[r2SCAN] Ca3RuGa3 (C2/m): shortest Ru–Ga distance = 2.45 Å, smallest gallium–gallium separation d_min = 2.56 Å, shortest Ca–Ga distance = 3.04 Å, shortest Ca–Ru distance = 3.11 Å
[r2SCAN] Li2Sr2Al(PO4)3 (P21/c): shortest P–O distance = 1.52 Å, shortest Al–O distance = 1.84 Å, shortest Li–O distance = 1.89 Å, shortest Sr–O distance = 2.54 Å
[r2SCAN+rVV10] Rb2UTe3 (C2/m): shortest U–Te distance = 3.10 Å, shortest Rb–Te distance = 3.46 Å
[r2SCAN+rVV10] Na5SrBr7 (Cmcm): shortest Na–Br distance = 2.87 Å, shortest Sr–Br distance = 3.03 Å